Computed values

r2SCAN on HSE06 geometries run on α-alumina (R3̄c, No. 167), calcium-magnesium pair (CaAl–MgAl), charge -1, spin 1/2, about C1 symmetry, nucleus: Ca with 6 O at 2.08 to 2.33 Å, part of the defect, 2.12 Å from the atom with the most spin (remark: the isotropic part lacks core polarization) finished: isotropic ⁴³Ca hyperfine coupling a = -12.4 MHz, anisotropic ⁴³Ca hyperfine constant b (A∥ = a + 2b) = -4.53 MHz
DD-PBE0 on HSE06 geometries run on wurtzite AlN (P63mc), Ca on Al's site next to Ca on Al's site, charge +1, spin 3/2, about C1 symmetry, nucleus: Ca with 5 N at 2.17 to 2.89 Å, part of the defect, 2.22 Å from the atom with the most spin (remark: the ground state is unsure; the isotropic part lacks core polarization) finished: isotropic ⁴³Ca hyperfine coupling a = -11.2 MHz, anisotropic ⁴³Ca hyperfine constant b (A∥ = a + 2b) = -2.39 MHz
PBEsol on HSE06 geometries run on cubic yttrium oxide (Ia3̄, No. 206), calcium-calcium pair (CaY–CaY), charge -1, spin 1/2, on the Y site with 6 O at a mean 2.28 Å and the Y site with 6 O at a mean 2.28 Å, about C1 symmetry, nucleus: Ca with 6 O at 2.30 to 2.49 Å, part of the defect, 2.49 Å from the atom with the most spin (remark: this charge is never the stable one; the isotropic part lacks core polarization) finished: isotropic ⁴³Ca hyperfine coupling a = 1.14 MHz, anisotropic ⁴³Ca hyperfine constant b (A∥ = a + 2b) = -0.21 MHz
DD-PBE0 on HSE06 geometries run on wurtzite GaN (P63mc), B on Ga's site next to Ca on Ga's site, charge 0, spin 1/2, about Cs symmetry, nucleus: Ca with 4 N at 2.22 to 2.29 Å, part of the defect, 3.14 Å from the atom with the most spin (remark: the isotropic part lacks core polarization) finished: isotropic ⁴³Ca hyperfine coupling a = 0.06 MHz, anisotropic ⁴³Ca hyperfine constant b (A∥ = a + 2b) = -0.21 MHz
PBEsol on HSE06 geometries run on beta-gallium oxide (C2/m, No. 12), aluminum-calcium pair (AlGa–CaGa), charge +1, spin 1, on the Ga site with 6 O at a mean 2.00 Å and the Ga site with 6 O at a mean 2.00 Å, about C1 symmetry, nucleus: Ca with 6 O at 2.12 to 2.31 Å, part of the defect, 2.31 Å from the atom with the most spin (remark: the isotropic part lacks core polarization) finished: isotropic ⁴³Ca hyperfine coupling a = 2.14 MHz, anisotropic ⁴³Ca hyperfine constant b (A∥ = a + 2b) = -0.12 MHz
HSE06 hybrid DFT run on monoclinic zirconia, calcium-silicon pair (CaZr–SiZr), charge -1, spin 1/2, about C1 symmetry, nucleus: Ca with 7 O at 2.19 to 2.61 Å, part of the defect, 4.69 Å from the atom with the most spin (remark: this charge is never the stable one; the isotropic part lacks core polarization) finished: isotropic ⁴³Ca hyperfine coupling a = -1.15 MHz, anisotropic ⁴³Ca hyperfine constant b (A∥ = a + 2b) = -0.57 MHz